At the r2SCAN+rVV10 level, MgZnSe2 (P-4m2) (at 300 K) shows a lattice thermal conductivity (κl) along [100] of 16 W m-1 K-1, a LTC along the b-axis of 16 W m-1 K-1 and a c-axis lattice thermal conductivity of 14 W m-1 K-1. At the r2SCAN+rVV10 level, Al2SeS2 (I41md) (T = 600 K) shows a lattice heat conductivity of 2.4 W m-1 K-1, a lattice thermal conductivity κl in the absence of isotopic disorder of 2.5 W m-1 K-1, a κph with boundary scattering for 100 nm grains of 1.6 W m-1 K-1, a lattice contribution to the thermal diffusivity of 1.5 mm²/s, a volumetric heat capacity at constant volume of 1.65 MJ/(m³ K) and a heat-capacity-weighted anharmonic phonon linewidth as a percentage of frequency of 2.8. According to r2SCAN, orthorhombic BaSi2O5 (T = 600 K) has a lattice heat conductivity of 1.6 W m-1 K-1, a lattice thermal conductivity κl in the absence of isotopic disorder of 1.6 W m-1 K-1, a κph with boundary scattering for 100 nm grains of 1.5 W m-1 K-1, a lattice contribution to the thermal diffusivity of 0.66 mm²/s, a volumetric heat capacity at constant volume of 2.38 MJ/(m³ K) and a heat-capacity-weighted anharmonic phonon linewidth as a percentage of frequency of 6.0. At the r2SCAN+rVV10 level, Rb2PbThSe4 (rubidium lead thorium selenide) (P2/m) (T = 300 K) shows a lattice thermal conductivity (κl) along [100] of 1.5 W m-1 K-1, a LTC along the b-axis of 1.6 W m-1 K-1 and a c-axis lattice thermal conductivity of 1.1 W m-1 K-1. At the r2SCAN+rVV10 level, Ga2Te5 (gallium telluride) (C2/m) (T = 600 K) shows a lattice heat conductivity of 1.3 W m-1 K-1, a lattice thermal conductivity κl in the absence of isotopic disorder of 1.3 W m-1 K-1, a κph with boundary scattering for 100 nm grains of 1.1 W m-1 K-1, a lattice contribution to the thermal diffusivity of 1.0 mm²/s, a volumetric heat capacity at constant volume of 1.28 MJ/(m³ K) and a heat-capacity-weighted anharmonic phonon linewidth as a percentage of frequency of 4.7. At the r2SCAN level, Co4SnS8 (F-43m) (at 600 K) shows a lattice heat conductivity of 6.3 W m-1 K-1, a lattice thermal conductivity κl in the absence of isotopic disorder of 6.4 W m-1 K-1, a κph with boundary scattering for 100 nm grains of 3.9 W m-1 K-1, a lattice contribution to the thermal diffusivity of 2.8 mm²/s, a volumetric heat capacity at constant volume of 2.25 MJ/(m³ K) and a heat-capacity-weighted anharmonic phonon linewidth as a percentage of frequency of 1.3. According to r2SCAN, scheelite-type HfSiO4 (I41/a) (T = 600 K) has a lattice heat conductivity of 7.5 W m-1 K-1, a lattice thermal conductivity κl in the absence of isotopic disorder of 7.5 W m-1 K-1, a κph with boundary scattering for 100 nm grains of 5.3 W m-1 K-1, a lattice contribution to the thermal diffusivity of 2.0 mm²/s, a volumetric heat capacity at constant volume of 3.75 MJ/(m³ K) and a heat-capacity-weighted anharmonic phonon linewidth as a percentage of frequency of 2.0. According to r2SCAN, defect chalcopyrite ZnGa2Se4 (I-4) (T = 600 K) has a lattice heat conductivity of 4.1 W m-1 K-1, a lattice thermal conductivity κl in the absence of isotopic disorder of 4.2 W m-1 K-1, a κph with boundary scattering for 100 nm grains of 2.5 W m-1 K-1, a lattice contribution to the thermal diffusivity of 2.4 mm²/s, a volumetric heat capacity at constant volume of 1.69 MJ/(m³ K) and a heat-capacity-weighted anharmonic phonon linewidth as a percentage of frequency of 1.8.